Simulation summary

hexagonal Mo2S3Se (space group #187), single S ↔ Se site swap, charge: 0 | r²SCAN+rVV10 | energy cost of swapping two nearby atoms -0.13 eV
rhombohedral CrSe6Sn3(10-11) (space group #146), outermost layer Sn, subsurface Se and, on the other side, outermost layer Se, subsurface Sn | r²SCAN+rVV10 | γ_avg 0.46 J/m^2 | average tensile surface stress (τ_11 + τ_22)/2 0.7 N/m
tetragonal Ga2Se4Te (space group #87), O-for-Se substitution, under the most favorable growth conditions for the defect | r²SCAN+rVV10 with HSE06 band edges (remark: further charges may be stable) | ΔE_f(q = +1) with the Fermi energy at the VBM 1.24 eV | ΔE_f(q = 0) with the Fermi energy at the VBM 1.25 eV | ΔE_f(q = -2) with the Fermi energy at the VBM 5.24 eV
rhombohedral HgMgS2(01-18) (space group #160), outermost layer HgS (out of HgMgS2), subsurface HgMgS2 and, on the other side, outermost layer MgS (out of HgMgS2), subsurface HgMgS2 | r2SCAN | γ_avg 0.47 J/m^2 | average tensile surface stress (τ_11 + τ_22)/2 0.0 N/m
tetragonal CdSe2Zn (space group #115), Ni-for-Zn substitution, under the most favorable growth conditions for the defect | r²SCAN+rVV10 with HSE06 band edges | ΔE_f(q = +1) with the Fermi energy at the VBM 0.34 eV | ΔE_f(q = 0) with the Fermi energy at the VBM 0.53 eV | ΔE_f(q = -1) with the Fermi energy at the VBM 2.29 eV
Sn0.733La0.267Te (space group Fm-3m), random alloy | HSE06 (remark: The cell didn't keep the structure that is given, since its atoms moved up to 1.9 Å from their sites, so its values are those of a distorted form) | calculated electronic band gap 0.65 eV
cubic BaO4Sr3(110) (space group #221), outermost layer a half layer of Sr2O2, subsurface BaSrO2, from the bulk band edges | r2SCAN | IP 3.23 eV
orthorhombic Au2BaP4 (space group #70), O-for-P substitution | r²SCAN with HSE06 band edges | ZPL energy for electron capture by the 0 charge state 0.38 eV | Franck-Condon shift d_FC for capture of an electron by a center of charge 0 0.58 eV | mean energy of the phonons coupled to electron capture by a center of charge 0 7 meV | lower-bound estimate of the Huang–Rhys parameter S for electron trapping in charge state 0 88.2 | classical electron capture barrier ΔE_b (initial charge 0) 0.02 eV